Simulation summary

Task: estimate the LDA result for Y2Sc2CAs2 (I4/mmm) (on the lattice of Y2Sc2CSb2).
Answer: electronic density of states near the Fermi level (within about 0.2 eV) 0.927 states/eV per atom

Q: What does rev-vdW-DF2 give for α-TiPt (ε_biax = +2% in the (001) plane)?
A: The electronic density of states near the Fermi level (within about 0.2 eV) is 1.072 states/eV per atom and the mean Fermi speed is 3.179 10⁵ m/s.

Q: What does vdW-DF-C09 give for LaAuZn2Sn (I4mm) (on the lattice of SrAuZn2Sn)?
A: The electronic density of states near the Fermi level (within about 0.2 eV) is 0.409 states/eV per atom.

Task: estimate the HSE06 result for rock-salt LaO (ε_biax = +3% in the (001) plane).
Answer: electronic density of states near the Fermi level (within about 0.2 eV) 0.427 states/eV per atom and mean Fermi speed 8.553 10⁵ m/s

Task: estimate the r2SCAN result for Pd4NiAu (P4/mmm).
Answer: electronic density of states near the Fermi level (within about 0.2 eV) 0.763 states/eV per atom, spin polarisation near the Fermi level -51.38 %, G_Hill 53.25 GPa, Hill-averaged Young's modulus 145.4 GPa, C11 254.7 GPa and C12 122.5 GPa

Task: estimate the HSE06 result for LaFe2Si (R-3m).
Answer: electronic density of states near the Fermi level (within about 0.2 eV) 0.571 states/eV per atom, spin polarisation near the Fermi level -51.95 % and maximum local spin moment 2.803 Bohr magnetons

Task: estimate the PBEsol result for AgSc2In (Pmmm).
Answer: electronic density of states near the Fermi level (within about 0.2 eV) 0.818 states/eV per atom, mean Fermi speed 2.740 10⁵ m/s, directionally averaged bare plasma frequency 3.673 eV, intraband plasma frequency ωp (E ∥ ab) 3.638 eV, ωp ∥ c 3.742 eV and (ρλ)_avg over directions 14.75 10⁻¹⁶ Ω m²

Q: What does HSE06 give for CrTiCN (R3m) (under an applied pressure of 7.5 GPa)?
A: The electronic density of states near the Fermi level (within about 0.2 eV) is 0.135 states/eV per atom, the spin polarisation near the Fermi level is 39.16 % and the maximum local spin moment is 2.532 Bohr magnetons.